DFT results

KInO2 (potassium indium oxide) (R-3m) | PBEsol+D3 | formation enthalpy -1.9 eV per atom
chalcopyrite MgGeSb2 | DFT (LDA) | formation enthalpy 0.0 eV per atom
Zr3S2Se2Te2 (C2/m) | HSE06+D3(BJ) | formation enthalpy -1.5 eV per atom
Ge2Sn3Si2C (Amm2) | DFT-PBEsol | formation enthalpy 0.5 eV per atom
Pt2SO (Fmmm) | AM05 (remark: doubtful: it includes the strain energy of another functional's geometry) | formation enthalpy -0.3 eV per atom
La-Ni-Zn-Ga compound LaNiZnGa (R3m) | PET-OMat-S (machine-learned potential) | formation enthalpy -0.4 eV per atom
RbAlSbH (R3m) | DFT-PBEsol | formation enthalpy -0.3 eV per atom
GaAl2P2As (P3m1) | rSCAN (remark: doubtful: it includes the strain energy of another functional's geometry) | formation enthalpy -0.6 eV per atom